* Tl2O3 (R-3m): HSE06 theoretical band gap E_g 0.75 eV; vs observed: Tl2O3 (Ia-3): band gap 1.4 eV (degenerate n-type)